Simulation summary

Formula, Space group, Functional, Average volume per atom [Å³ per atom]
Ge3In2Sb2, Pm, r²SCAN+rVV10, 29
S4SnZr, P6_3/mmc, r²SCAN+rVV10, 23
GaInS3, Pnnm, r²SCAN+rVV10, 22
Cs2HgPb, Cmcm, HSEsol, 46
F4KMoNaO2, P4/nmm, r²SCAN+rVV10, 16
AlBBeO4, Pnma, r2SCAN meta-GGA, 7
YCu4In, F-43m, r2SCAN meta-GGA, 15
Cu2O5Ti, P-1, r2SCAN meta-GGA, 11